Within LAK ΔSCF on r2SCAN geometries, an added Si atom (bonded to 4 O at 1.70 to 1.94 Å; 2.8 Å into the monoclinic HfO2(010) from the electrode's outer plane) at Si on Hf's site (2.8 Å into the monoclinic HfO2(010) from the electrode's outer plane) in a stack of monoclinic-phase HfO2(010) between two W(110) electrodes (remark: atoms' shifts narrowly missed their lab check; one small model of the interface; includes a wider rearrangement of the stack; atoms move off their sites; the oxide's binding energies are probably too high) is found to have a Si 2p CEBE (zero at E_F, scale calibrated to one measured line) of 102.12 eV.